CsTl2NbTe4(100) slab (space group #121), slab thickness = 16.4 Å by optB88-vdW → electron affinity χ 4.01 eV
Cu4Zn2SiGeSe6Te2 (space group #6) by PET-MAD-S 1.6 (machine-learned potential) → average volume per atom 22.8 Å3/atom
HfZrN2O(100) slab (space group #107), slab thickness = 6.0 Å by r²SCAN+SOC → IP 4.78 eV
La8PtGe5 (space group #82), neutral vacancy on the germanium sublattice (site 2 of 2), 28-atom supercell, elemental reference states by r²SCAN+SOC (remark: doubtful: it includes the strain energy of another functional's geometry) → E_form 2.60 eV
Pd5Te (space group #12) by MS-B86bl → density of states within about 0.4 eV of the Fermi energy 0.625 states/eV per atom
ordered GaP0.8Sb0.2(100) slab (space group #82), slab thickness = 8.8 Å by GGA-PBEsol → theoretical direct band gap 0.981 eV
Au3In4Sb2 (space group #71) by r²SCAN → average volume per atom 24.7 Å3/atom
Mo4S4Se3Te (space group P1), I substituting for S (site 1 of 4), 1 in 8 by optPBE-vdW → substitutional energy 1.71 eV
TiCu2 (space group #191), substitutional magnesium impurity at the titanium site, substitution level 1/9 by r²SCAN+rVV10 → substitutional energy 1.18 eV
SrSc2Te4 (space group #11), substitutional yttrium impurity at the strontium site, substitution level 1/4 by HSE → theoretical widest gap in the density of states around E_F 0.573 eV, theoretical HOMO-LUMO gap 0.000 eV
MnNi3(0001) slab (space group #194), slab thickness = 8.1 Å by PBEsol+DMFT → theoretical VBM–CBM gap 0.00 eV [experimental value: bulk MnNi3 (ordered fcc, Pm-3m): band gap 0 eV (metallic, no gap)]
Sc2AlNbO7 (space group #8), neutral vacancy on the oxygen sublattice (site 4 of 5), calculated in a cell of 33 atoms by r²SCAN+D3(BJ)-ATM → theoretical widest gap in the density of states around E_F 2.467 eV, theoretical HOMO-LUMO gap 1.992 eV